GGA-PBEsol predicts that tetragonal CaPt3Si (I4mm) has a resistivity ρ at 300 K of 18 μΩ cm. GGA-PBEsol predicts that hexagonal ScZrSnC (P63mc) has a resistivity ρ at 300 K of 15 μΩ cm. r²SCAN gives Zr2SnC MAX phase (P63/mmc) a resistivity ρ at 300 K of 18 μΩ cm. GGA-PBEsol gives orthorhombic MoCu4Al (Cmmm) a resistivity ρ at 300 K of 25 μΩ cm. GGA-PBEsol gives orthorhombic Ti2Hf2CN3 (Imm2) a resistivity ρ at 300 K of 18 μΩ cm. GGA-PBEsol gives orthorhombic RuPdAlGa (Pmmm) (on the lattice of RuPdZnGa) a resistivity ρ at 300 K of 7 μΩ cm. r²SCAN gives tetragonal SrSnC (P4/nmm) (remark: doubtful) a resistivity ρ at 300 K of 42 μΩ cm. GGA-PBEsol gives BaCu2InS4 (I-42m) (remark: doubtful) a resistivity ρ at 300 K of 161 μΩ cm. GGA-PBEsol predicts that orthorhombic Ti4Mo3Rh (Pmmm) has a resistivity ρ at 300 K of 24 μΩ cm. r²SCAN predicts that YCu3Ga2 (Cmmm) has a resistivity ρ at 300 K of 12 μΩ cm. GGA-PBEsol gives TiCu3 (P4/mmm) a resistivity ρ at 300 K of 16 μΩ cm. Experimentally, Cu3Sn (phase not stated) has a resistivity of 8.93 μΩ cm (298 K). r²SCAN predicts that cubic Cu3Sn (Pm-3m) has a resistivity ρ at 300 K of 6 μΩ cm. GGA-PBEsol predicts that trigonal Ta3TiN2 (P3m1) has a resistivity ρ at 300 K of 19 μΩ cm. GGA-PBEsol gives orthorhombic TaTiSi2 (Amm2) (on the lattice of ZrTiSi2) a resistivity ρ at 300 K of 33 μΩ cm. GGA-PBEsol gives hexagonal Zr4InC2S (P-6m2) a resistivity ρ at 300 K of 22 μΩ cm. GGA-PBEsol gives hexagonal PtCu5 (P-62m) a resistivity ρ at 300 K of 4 μΩ cm. GGA-PBEsol predicts that rhombohedral Hf2WAl3 (R-3m) has a resistivity ρ at 300 K of 40 μΩ cm. GGA-PBEsol predicts that CuRh2 (I4/mmm) has a resistivity ρ at 300 K of 13 μΩ cm. GGA-PBEsol gives Mo2Ru3Ag2Rh (Amm2) a resistivity ρ at 300 K of 25 μΩ cm. r²SCAN predicts that LaScPt2Ga2 (P-3m1) has a resistivity ρ at 300 K of 36 μΩ cm. r²SCAN gives tetragonal Sr4MgAg (P4/mmm) (on the lattice of Ca4MgAg) a resistivity ρ at 300 K of 30 μΩ cm. r²SCAN gives PtRh3 (P4/mmm) (on the lattice of PtAu3) a resistivity ρ at 300 K of 25 μΩ cm. GGA-PBEsol predicts that orthorhombic ZrW2Si6 (C222) has a resistivity ρ at 300 K of 62 μΩ cm. GGA-PBEsol predicts that rhombohedral CaY2P (R-3m) has a resistivity ρ at 300 K of 59 μΩ cm.